Calculated properties

gaseous In(C5Me5), name: (pentamethylcyclopentadienyl)indium / binary-encounter-Bethe (BEB) theory on G0W0 levels//ωB97X-D3(BJ) (remark: not checked against measurements) / electron-impact ionization rate coefficient (Maxwellian electrons, kT = 2 eV): 1.9e-15 m³/s / electron-impact ionization rate coefficient (Maxwellian electrons, kT = 3 eV): 1.1e-14 m³/s / electron-impact ionization rate coefficient (Maxwellian electrons, kT = 5 eV): 5.5e-14 m³/s / electron-impact ionization rate coefficient (Maxwellian electrons, kT = 10 eV): 2.5e-13 m³/s
gaseous InCl2(NH2), name: amidodichloroindium / binary-encounter-Bethe (BEB) theory on G0W0 levels//ωB97X-D3(BJ) (remark: not checked against measurements) / electron-impact ionization rate coefficient (Maxwellian electrons, kT = 2 eV): 2.8e-16 m³/s / electron-impact ionization rate coefficient (Maxwellian electrons, kT = 3 eV): 2.6e-15 m³/s / electron-impact ionization rate coefficient (Maxwellian electrons, kT = 5 eV): 1.8e-14 m³/s / electron-impact ionization rate coefficient (Maxwellian electrons, kT = 10 eV): 9.4e-14 m³/s